DFT results

[PBEsol] Mg3YZn3 (P63/m), (0001) surface, 11.4 Å film: density of states within about 0.2 eV of the Fermi energy = 0.637 states/eV per atom
[HSE06] (001)-oriented Ca2BiF surface (P2_1/c), 10.3 Å film: VBM depth below vacuum = 4.38 eV
[r2SCAN] (10-11)-oriented GeSb2Se2Te2 surface (R-3m), 3.5 Å film: E_surf = 0.34 J/m^2
[r2SCAN+rVV10] (001)-oriented ZrNiGe surface (P4/nmm), 12.8 Å film: vacuum work function = 3.09 eV
[HISS] NpO2 (Fm-3m), (110) surface, 9.4 Å film: electron affinity (EA) = 1.18 eV
[PET-OMat-S (machine-learned potential)] ordered Hf1.5Zr0.5Pd (P4mm), neutral zirconium antisite on the hafnium site (next to 5 Hf, 4 Pd and 4 Zr), 24-atom cell, from the pure elements: defect formation energy = 0.07 eV
[PET-OMat-S (machine-learned potential)] Co4InS8 (F-43m): bulk modulus = 67 GPa
[EAM (force field)] (101)-oriented ZrTa2Fe3 surface (P4/mmm), 11.6 Å film: E_surf = 2.70 J/m^2
[PET-OMAD-S+D3(BJ) (machine-learned potential)] Sn2BiSbSe5 (Cm): volume per atom = 26.5 Å3/atom
[PBEsol] Ba2ZnBi2 (C2/c), tin substitutional on bismuth, 1 in 12 (remark: doubtful): energy of substitution = 0.70 eV
[r2SCAN] (101)-oriented Zr4CoPt surface (P4/mcc), 4.1 Å film: average nearest-neighbour interatomic distance = 2.520 Å, slab thickness between the outermost nuclei = 2.629 Å, shortest interatomic distance = 2.339 Å
[LDA] Cr2Co (I4/mmm), manganese substitutional on cobalt, 1 in 9 (remark: doubtful): net spin magnetization integrated over the cell = 0.020 Bohr magnetons
[optB88-vdW] Ca2Pt4AuSn3 (P-4m2): density of states within about 0.4 eV of the Fermi energy = 0.439 states/eV per atom
[PBEsol] MnPdP (P-62m), neutral manganese vacancy, 27-atom cell: density of states within about 0.4 eV of the Fermi energy = 0.621 states/eV per atom, spin polarization near the Fermi level = -39.45 %, net spin magnetization integrated over the cell = 15.49 Bohr magnetons, largest local spin magnetic moment μ_spin = 2.272 Bohr magnetons
[HSE06] (001)-oriented RbAgS3 surface (C2/c), 10.5 Å film: calculated band-gap energy = 2.61 eV
[OFR2] AgZn4 (Immm), (001) surface, 20.4 Å film: density of states within about 0.2 eV of the Fermi energy = 0.345 states/eV per atom